Within optB86b-vdW, ZrAu2 (#139) is found to have a total magnetic moment per atom of 0.00 μ_B/atom.